Calculated properties

r²SCAN, quasi-harmonic to first order gives ordered ScTe₀.₅Se₀.₅ (R3m, rhombohedral) a r2SCAN-calculated average linear thermal expansivity at T = 300 K of 13.2 ×10⁻⁶ K⁻¹, a r2SCAN average linear TEC in the range 300–1000 K of 14.0 ×10⁻⁶ K⁻¹, an average Grüneisen parameter at 300 K (r2SCAN) of 1.74 and a thermal pressure coefficient αK_T at 300 K calculated with r²SCAN of 3.01 MPa/K.
r²SCAN, quasi-harmonic to first order predicts that Y₃Ni₆Ge₂ (Im-3m, cubic) has a r2SCAN-calculated average linear thermal expansivity at T = 300 K of 13.6 ×10⁻⁶ K⁻¹, a r2SCAN average linear TEC in the range 300–1000 K of 14.4 ×10⁻⁶ K⁻¹, an average Grüneisen parameter at 300 K (r2SCAN) of 1.89 and a thermal pressure coefficient αK_T at 300 K calculated with r²SCAN of 4.83 MPa/K.
r²SCAN, quasi-harmonic to first order gives ScHf₂N₃ (P-3m1, trigonal) a r2SCAN-calculated average linear thermal expansivity at T = 300 K of 6.7 ×10⁻⁶ K⁻¹, a r2SCAN average linear TEC in the range 300–1000 K of 7.9 ×10⁻⁶ K⁻¹, an average Grüneisen parameter at 300 K (r2SCAN) of 1.76 and a thermal pressure coefficient αK_T at 300 K calculated with r²SCAN of 4.97 MPa/K.
r²SCAN+rVV10, quasi-harmonic to first order gives Ba3In2O6 (I4/mmm) a r2SCAN-calculated average linear thermal expansivity at T = 300 K of 11.8 ×10⁻⁶ K⁻¹, a r2SCAN average linear TEC in the range 300–1000 K of 12.8 ×10⁻⁶ K⁻¹, an average Grüneisen parameter at 300 K (r2SCAN) of 1.72 and a thermal pressure coefficient αK_T at 300 K calculated with r²SCAN of 3.59 MPa/K.
r²SCAN+rVV10, quasi-harmonic to first order gives Zr₂Ge (I4/mcm, tetragonal) a r2SCAN-calculated average linear thermal expansivity at T = 300 K of 7.3 ×10⁻⁶ K⁻¹, a r2SCAN average linear TEC in the range 300–1000 K of 7.7 ×10⁻⁶ K⁻¹, an average Grüneisen parameter at 300 K (r2SCAN) of 1.42 and a thermal pressure coefficient αK_T at 300 K calculated with r²SCAN of 2.81 MPa/K.
r²SCAN, quasi-harmonic to first order gives PbMg₇Sc₁₆O₃₂ (P-43m, cubic) a r2SCAN-calculated average linear thermal expansivity at T = 300 K of 6.9 ×10⁻⁶ K⁻¹, a r2SCAN average linear TEC in the range 300–1000 K of 8.5 ×10⁻⁶ K⁻¹, an average Grüneisen parameter at 300 K (r2SCAN) of 1.19 and a thermal pressure coefficient αK_T at 300 K calculated with r²SCAN of 3.07 MPa/K.
When YAlO3 (Pnma) is measured, the linear thermal expansion coefficient is 9 10⁻⁶/K (perovskite, single crystal). r²SCAN, quasi-harmonic to first order predicts that YAlO3 (Pnma) has a r2SCAN-calculated average linear thermal expansivity at T = 300 K of 6.9 ×10⁻⁶ K⁻¹, a r2SCAN average linear TEC in the range 300–1000 K of 8.7 ×10⁻⁶ K⁻¹, an average Grüneisen parameter at 300 K (r2SCAN) of 1.44 and a thermal pressure coefficient αK_T at 300 K calculated with r²SCAN of 4.23 MPa/K.
r²SCAN+rVV10, quasi-harmonic to first order predicts that Ba10Bi4O3 (I4/mmm) has a r2SCAN-calculated average linear thermal expansivity at T = 300 K of 17.0 ×10⁻⁶ K⁻¹, a r2SCAN average linear TEC in the range 300–1000 K of 17.5 ×10⁻⁶ K⁻¹, an average Grüneisen parameter at 300 K (r2SCAN) of 1.62 and a thermal pressure coefficient αK_T at 300 K calculated with r²SCAN of 1.95 MPa/K.